Calculated properties

compound  symmetry  case  theory  remark  result  experiment
potassium hexafluorotitanate  P-3m1, #164  conduction electrons  r2SCAN + spin-orbit coupling  The electrons are so heavy that they may hop rather than move in bands, which the calculation assumes  S (600 K, doping 1e+18 cm⁻³) -914 μV/K; S (600 K, doping 1e+19 cm⁻³) -716 μV/K; S (600 K, doping 1e+20 cm⁻³) -518 μV/K; S (600 K, doping 1e+21 cm⁻³) -318 μV/K  -
Ti3NiZnMgO9  P3, #143  for T = 300 K  r2SCAN+U  -  Λ_median of heat-carrying phonons 40 nm; median group velocity v_g of the heat carriers 4.1 km/s; median phonon lifetime (heat-carrying modes) 9.3 ps  -
lithium calcium silicate  I-42m, #121  -  DFT-r2SCAN  -  average ħω_LO 72 meV  -
InAsTe3  P2_1/m, #11  -  r2SCAN+rVV10  -  enthalpy of formation -0.19 eV/atom  -
SnRuFeTi  F-43m, #216  for T = 600 K  DFT-r2SCAN  -  Λ_median of heat-carrying phonons 20 nm; median group velocity v_g of the heat carriers 2.9 km/s; median phonon lifetime (heat-carrying modes) 6.3 ps  -
antifluorite magnesium germanide  Fm-3m, #225  -  DFT-r2SCAN  -  ω_max 344 cm^-1; maximum ω_LO(Γ) 270 cm^-1; phonon band centre 196 cm^-1; Debye temperature Θ_D based on the mean phonon frequency ⟨ω⟩ 376 K; widest gap in the phonon density of states 0 cm^-1; zero-point energy (ZPE) 36.5 meV per atom  Debye temperature = 492 K (single crystal, from elastic constants)
V2BiYO8  I-4m2, #119  -  DFT-r2SCAN  -  volume 13.8 Å³ per atom  -
Ru4CeAs12  Im-3, #204  -  DFT-r2SCAN  -  phonon band centre 188 cm^-1; Debye temperature Θ_D based on the mean phonon frequency ⟨ω⟩ 362 K; widest gap in the phonon density of states 0 cm^-1; zero-point energy (ZPE) 35.1 meV per atom; specific heat at constant volume at 298 K 0.273 kJ/(kg K)  -
MoSbOF9  P2_1/c, #14  -  DFT-HSE06  -  optical dielectric constant 2.18; real part of the refractive index 1.48; optical anisotropy Δn 0.017; optical reflectivity at photon energies below E_g 0.037; electronic polarizability 11.5 Å³ per formula unit  -
SnCrPdO6  P4_2nm, #102  -  DFT-r2SCAN  -  enthalpy of formation -1.44 eV/atom  -
hexagonal-diamond germanium  P6_3/mmc, #194  for T = 300 K  DFT-r2SCAN  -  cubic anharmonicity of the forces at classical thermal amplitudes as a percentage of the harmonic term 15; four-phonon percentage of the total scattering rate of heat-carrying phonons 8; 100 × κ_C/(κ_P + κ_C) 0.00  -
olivine-type Mg2SiS4  -  valence-band holes  HSE06 + spin-orbit coupling  -  S (900 K, doping 1e+18 cm⁻³) 704 μV/K; S (900 K, doping 1e+19 cm⁻³) 506 μV/K; S (900 K, doping 1e+20 cm⁻³) 314 μV/K; S (900 K, doping 1e+21 cm⁻³) 158 μV/K  -
tin disulfide  R-3m, #166  XPS S 2p signal, reference: 2H-TaS2, in space group 194  DFT-r2SCAN  -  binding energy E_B (E_VBM = 0) 160.24 eV; core-electron binding energy shift (ΔCEBE) -0.57 eV; initial-state contribution to the core-level shift -0.86 eV; screening correction to the initial-state core-level shift 0.29 eV  -
Ru3TiO8  Immm, #71  -  DFT-r2SCAN  -  enthalpy of formation -1.68 eV/atom  -
PtAgSr2O6  P2_1/c, #14  -  DFT-r2SCAN  -  silver phonon band centre 146 cm^-1; strontium phonon band centre 132 cm^-1; platinum phonon band centre 179 cm^-1; oxygen phonon band centre 358 cm^-1  -
indium fluoride  R-3c, #167  -  DFT-r2SCAN  -  frequency of the most intense IR-active phonon 517 cm^-1; integrated IR intensity (strongest peak) 352 km/mol; total IR intensity 930 km/mol; largest ω_LO among the polar modes 603 cm^-1  -